DFT results

formula; space group; case; method; remark; result
tantalum(IV) selenide (TaSe2); #187; substitutional sulfur on the selenium site (site 1 of 4), 1 of 24 replaced; rVV10; -; substitution energy -0.62 eV
Bi2SSe2(010) surface; #62; 4.1 Å thin film; HSE12; -; calculated band gap 2.50 eV
HfSn2S3Se3; R3; sheet, 2 layers; HSEsol; -; calculated smallest direct gap 1.495 eV
Zr5Sc4(110) surface; #139; 13.5 Å thin film; LDA; -; density of states within about 0.2 eV of the Fermi level 1.623 states/eV per atom
CuNiNb6; #139; -; HSE06; -; calculated band gap 0.00 eV
MnLaGe; #129; substitutional tin on the germanium site, 1 of 8 replaced; r²SCAN; -; substitution energy 0.31 eV
Sb2SSe2; #160; -; rVV10; -; formation energy -0.28 eV/atom
Al16Rh7Ti6; #225; -; PBEsol; -; density of states within about 0.4 eV of the Fermi level 0.548 states/eV per atom
ordered Sr0.5Ca0.5ZnSn(11-20) surface; #156; 9.3 Å thin film; TASK; -; ionization potential 2.94 eV
4H hexagonal elemental silver; -; molybdenum on a lattice site (site 1 of 2), 1 of 36 replaced; PBEsol; doubtful: the k-mesh, or the interpolation on it, may be too coarse; "lattice constant a 2.860 Å; lattice constant c 9.400 Å"
Ta5VPt2; P-4m2; Pd substituting for Pt, 1 in 8; PBEsol; -; substitution energy 1.04 eV
Nb2Cr3Si; P63/mmc; As substituting for Si, 1 in 6; HISS; -; density of states within about 0.4 eV of the Fermi level 0.309 states/eV per atom